First-principles data

With DFT-HSE06, we obtain for ScInCaSe3 [Cmcm] a ΔH_f of -1.5 eV per atom.
With DFT-HSE06, we obtain for cubic TaMo7 [Im-3m] (remark: doubtful: it includes the strain energy of another functional's geometry) a ΔH_f of -0.1 eV per atom.
Calculations on tetragonal TiNbMoZn [P4mm] with DFT-r2SCAN yield a ΔH_f of -0.2 eV per atom.
With DFT (LDA), we obtain for tetragonal TiIr2In [P4/mmm] a ΔH_f of -0.5 eV per atom.
Calculations on rhombohedral Y2RuCo3 [R-3m] with DFT-PBEsol yield a ΔH_f of -0.2 eV per atom.
With DFT-r2SCAN, we obtain for orthorhombic Sr2Cu2Al [Immm] a ΔH_f of -0.1 eV per atom.
With PET-OMat-S (machine-learned potential), we obtain for orthorhombic HfCoCuAl [Pmm2] a ΔH_f of -0.2 eV per atom.
With DFT-HSE06, we obtain for orthorhombic YScPdPt [Amm2] (remark: doubtful: it includes the strain energy of another functional's geometry) a ΔH_f of -1.2 eV per atom.
Calculations on cubic Al4LaY [F-43m] with PET-OMAD-S (machine-learned potential) yield a ΔH_f of -0.5 eV per atom.
Calculations on hexagonal YMoB4 [P6/mmm] with DFT-r2SCAN yield a ΔH_f of -0.6 eV per atom.
Calculations on trigonal Sn2S2SeTe [P3m1] with r2SCAN+rVV10 yield a ΔH_f of -0.4 eV per atom.
With DFT (LDA), we obtain for trigonal NiPtAs2 [P-3m1] a ΔH_f of -0.3 eV per atom.
With DFT-HSE06, we obtain for tetragonal CsKSe [P4/nmm] a ΔH_f of -1.2 eV per atom.
Calculations on Ta2V3Ge [R-3m] with DFT-PBEsol yield a ΔH_f of -0.3 eV per atom.
Calculations on SrSnS2 [R-3m] with DFT-r2SCAN yield a ΔH_f of -1.4 eV per atom.
With MS-PBEl, we obtain for hexagonal Pt3Pd3Ge2Si [P-6] (remark: doubtful: it includes the strain energy of another functional's geometry) a ΔH_f of -0.6 eV per atom.